First-principles data

When the etch step *Ni + *Br → NiBr(g) (the Ni is an adatom, and takes Br from the terrace) on Ni(111) with 1.2 Br/nm² on the terrace (0.83 nm² cell) is calculated with r2SCAN+rVV10, the q_Bader(Br, reacting atom) at the TS is -0.46 e.